Computed values

| Formula | Method | Remark | Thermochemical threshold Eth(0 K) [eV] |
|---|---|---|---|
| the gas-phase dissociative electron attachment e⁻ + YH2(OH) → YH(OH)⁻ + H | ωB97M-V//ωB97X-D3(BJ) | not checked against measurements | 2.32 |
| electron-impact polar dissociation of Ir(N2) gas to Ir⁻ + N2⁺ | CCSD(T)//ωB97X-D3(BJ) | not checked against measurements | 14.81 |
| reaction SbF2Cl(g) + e⁻ → SbFCl(g) + F⁻(g) | PBE0-D3(BJ)//ωB97X-D3(BJ) | not checked against measurements | 1.43 |
| reaction IrO4(g) + e⁻ → IrO3(g) + O⁻(g) | PBE0-D3(BJ)//ωB97X-D3(BJ) | not checked against measurements; the double hybrid and the other functionals disagree | 0.97 |
| reaction Ti(SH)3(g) + e⁻ → Ti(SH)2(g) + SH⁻(g) | PBE0-D3(BJ)//ωB97X-D3(BJ) | not checked against measurements | 1.17 |
| the gas-phase dissociative electron attachment e⁻ + RhMe(CO)3 → Rh(CO)3 + CH3⁻ | ωB97M-V//ωB97X-D3(BJ) | not checked against measurements | 2.36 |
| gas-phase dissociative ionization e⁻ + GeMe(OH)3 → Ge(OH)3⁺ + CH3 + 2 e⁻ | B2GP-PLYP-D3(BJ)//ωB97X-D3(BJ) | not checked against measurements | 11.10 |
| Cl⁺ fragment ion production via e⁻ + OsOCl2 → OsOCl + Cl⁺ + 2e⁻ in the gas phase | B2GP-PLYP-D3(BJ)//ωB97X-D3(BJ) | not checked against measurements; includes a large, rough spin-orbit shift | 16.68 |
| gas-phase dissociative ionization e⁻ + BMe2 → BMe + CH3⁺ + 2 e⁻ | PBE0-D3(BJ)//ωB97X-D3(BJ) | not checked against measurements | 13.44 |
| gas-phase dissociative electron attachment e⁻ + InMe2(SiH3) → InMe2 + SiH3⁻ | PBE0-D3(BJ)//ωB97X-D3(BJ) | not checked against measurements | 1.28 |
| gas-phase dissociative electron attachment e⁻ + SnMe(vinyl) → SnMe⁻ + C2H3 | ωB97M-V//ωB97X-D3(BJ) | not checked against measurements | 1.96 |
| gas-phase ion-pair formation e⁻ + SiH2(NMe2)2 → SiH2(NMe2)⁺ + NMe2⁻ + e⁻ | ωB97M-V//ωB97X-D3(BJ) | not checked against measurements | 9.72 |